First-principles data

r²SCAN run on amorphous InGaZnO4, Ga atom (bonded to 4 O; 2.99 Å from the defect) at an O vacancy holding one H (charge -1; as H on metal; the missing O was bonded to 1 In and 2 Zn; nearest metals Zn at 1.9 Å, In at 2.2 Å, Zn at 2.4 Å, Ga at 3.0 Å and Zn at 3.5 Å) (remark: such values missed their lab check; a learned potential made the glass; metals trap two of the electrons, and in HSE06 such forms are almost never as stable as charge +1) finished: C_Q(⁷¹Ga) = 15.6 MHz, quadrupolar asymmetry parameter η_Q = 0.23